Computed values

Calculations on the reaction GeH3SiH3(g) → GeH3* + SiH3* (dissociative adsorption) at two bonded surface atoms (bare Ge and bare Ge) on Ge(110) surface with all other surface sites capped by H (1.36 nm² surface cell) with RPBE//r2SCAN+rVV10 (remark: r2SCAN+rVV10 missed its lab check on barriers; a lower path may exist) yield an activation barrier (from the adsorbed state) of 0.73 eV, a transition-state energy (relative to the separated reactants) of 0.95 eV and an overall barrier (largest rise from any state to a later one) of 0.95 eV.
Calculations on the reaction O-SiH3* + Me2NNH2 → O-SiH2(NHNMe2)* + H2 (co-reactant's ligand exchange; following O-H* + SiH3(NiPr2) → O-SiH3* + HNiPr2; the grafted Si is bonded to one O of the surface) on α-cristobalite SiO$_2$(101) surface with 4.9 single silanol groups/nm² (1.63 nm² supercell) with RPBE//r2SCAN+rVV10 (remark: r2SCAN+rVV10 missed its lab check on barriers) yield an activation barrier (from the adsorbed state) of 1.39 eV, a transition-state energy (relative to the separated reactants) of 1.21 eV and a reverse barrier (from the adsorbed products) of 1.64 eV.